Computed values

InTi3O (Pm-3m) by r2SCAN -> saturation magnetisation μ_0M_s 0.49 T, spin polarization ratio at the Fermi level 15 %
Ga4PdNiMg2 (Amm2) by r2SCAN -> unscreened Drude plasma energy 5.88 eV, minimum principal-axis bare plasma energy ħω_p,min 4.66 eV, position of the lowest plasmon resonance 14.54 eV, −ε_1/ε_2 at 633 nm 0.28, solar energy absorption of an opaque layer 33 %, daylight transmittance of a 10 nm film 25 %
Y9In3C2 (P-3m1) by r2SCAN -> Y 4d PDOS per atom integrated over occupied states 2.0, barycentre of the filled part of the Y 4d band referenced to the Fermi energy -1.97 eV, In 5s PDOS per atom integrated over occupied states 1.2, barycentre of the filled part of the In 5s band referenced to the Fermi energy -5.76 eV, In 5p PDOS per atom integrated over occupied states 2.6, barycentre of the filled part of the In 5p band referenced to the Fermi energy -1.68 eV
Al3Co4Hf (P4/mmm) by r2SCAN -> net magnetization 0.00 μB per atom
SrCaRu2O6 (Pmc21) by r2SCAN -> saturation magnetisation μ_0M_s 0.40 T, spin polarization ratio at the Fermi level -100 %
MoV2Ta (P4/mmm) by r2SCAN -> interband part of Im ε(ω) at a photon energy of 3 eV 21, interband part of Im ε(ω) at a photon energy of 5 eV 16
Pt3Pd2Rh3 (C2/m) by r2SCAN -> V/N 14.7 Å3/atom
Ca7Tl2PbN2 (Cmmm) by r2SCAN -> mean Bader charge on calcium atoms 1.35 e, mean Bader charge on thallium atoms -1.46 e, mean Bader charge on lead atoms -2.37 e, mean Bader charge on nitrogen atoms -2.07 e
Ni2Tl2KF7 (I4/mmm) by r2SCAN+U -> Néel temperature 117 K, mean-field critical temperature 222 K, θ_CW -233 K, total magnon bandwidth W_mag 57 meV, highest magnon speed 22 km s⁻¹
CuPaGe (P-6m2) by r2SCAN -> formation energy from the elements -0.41 eV per atom
Si3CCl7 (C2/c) by r2SCAN+rVV10 -> Si 3p PDOS per atom integrated over occupied states 2.0, C 2p PDOS per atom integrated over occupied states 3.8, DOS-weighted average of E − E_VBM over occupied C 2p states -3.20 eV, Cl 3p PDOS per atom integrated over occupied states 5.3, DOS-weighted average of E − E_VBM over occupied Cl 3p states -2.29 eV
RhFeKS3 (P21/m) by r2SCAN -> net magnetization 0.00 μB per atom
ordered Sr0.5Ca0.5P (P-62m) by r2SCAN + SOC -> spin-splitting energy ΔE (VB) 0.00 meV, conduction-band spin splitting Δ_c 0.00 meV
C2H6MnO6P2 (P-1) by HSE06 -> computed minimum direct band gap 5.86 eV
In3AuPd2Sc3 (P-62m) by r2SCAN -> formation energy from the elements -0.77 eV per atom
Mn5WP6O24 (P1) by r2SCAN+U -> B/G ratio 2.59, longitudinal speed of sound 6.31 km s⁻¹, v_t 3.19 km s⁻¹, average speed of sound 3.58 km s⁻¹, T_D 457 K, κ_min 1.3 W/m·K
Cs3Sr4F12 (Im-3) by r2SCAN -> Sr–F nearest-neighbor distance 2.40 Å, Cs–F nearest-neighbor distance 3.15 Å
SnAgLa4O (Cmcm) by r2SCAN -> interband part of Im ε(ω) at a photon energy of 0.5 eV 53, interband part of Im ε(ω) at a photon energy of 0.75 eV 40, interband part of Im ε(ω) at a photon energy of 1 eV 27, interband part of Im ε(ω) at a photon energy of 1.25 eV 26, interband part of Im ε(ω) at a photon energy of 1.5 eV 21, interband part of Im ε(ω) at a photon energy of 2 eV 12
Ni3ScLa2Ge4 (P-4m2) by r2SCAN -> ρλ product along the least favorable axis 73.4 ×10⁻¹⁶ Ω m²
NdTeO3Br (P4/nmm) by HSE06 (remark: 4f levels left out) -> computed E_gap 1.07 eV
thorium monoantimonide (Fm-3m) by r2SCAN+rVV10 -> Th 6d PDOS at E_F (states/eV/Th atom) 0.81, Th 5f PDOS at E_F (states/eV/Th atom) 0.47, Sb 5s PDOS at E_F (states/eV/Sb atom) 0.006, Sb 5p PDOS at E_F (states/eV/Sb atom) 0.099
Zr4ZnGa (I422) by r2SCAN -> D(E_F) 0.67 per eV per atom
InPd3La2Ge4 (P-4m2) by r2SCAN -> absorption cross section per unit volume of a small sphere in water from 400 to 700 nm 16 μm²/μm³, absorption cross section per unit volume of a small sphere in water from 700 to 1350 nm 7.4 μm²/μm³
Sc3MgCa3Te8 (R-3m) by r2SCAN+rVV10 -> V/N 29.6 Å3/atom